Sc₅AlN₆ (C2/m, monoclinic), (100) surface plane, 6.6 Å film by PBE (remark: doubtful: it includes the strain energy of another functional's geometry) => surface formation energy 1.0 J/m^2
ordered CaSe₀.₅Te₀.₅ (R3m, rhombohedral), (11-20) surface plane, 9.5 Å film by PBEsol => IP 5.3 eV